Calculated properties

At the OFR2 level, L12 Cu$_3$Ag [Pm-3m, cubic] (remark: doubtful) shows an average band velocity magnitude at E$_F$ of 8.520 10⁵ m/s.
According to r²SCAN+D3(BJ), Al$_2$SnSe [I-42d, tetragonal] has a computed minimum direct band gap of 1.480 eV.
At the LMBJ level, double perovskite Sr2AlTaO6 [Fm-3m] (at 4 GPa) shows a computed minimum direct band gap of 5.113 eV.
At the PBEsol+D4 level, AlInGaBAs$_4$ [Pm, monoclinic] shows a mean atomic volume of 21 A^3/atom.
At the DFT-HSE06 level, TiNbCuAl$_3$ [R3m, rhombohedral] shows a mean atomic volume of 15 A^3/atom.
According to DFT-HSE06, Sr2LaNbO6 [I4/m] has an E$_{form}$ of -3.1 eV per atom.
According to DFT-HSE06, Ti$_2$RuZn [P4/mmm, tetragonal] (remark: without LO-TO splitting) has a maximum zone-center phonon frequency (no LO-TO splitting) of 317 1/cm.
According to DFT-r2SCAN, Ga5N4Sb [Imm2] has an E$_{form}$ of -0.3 eV per atom.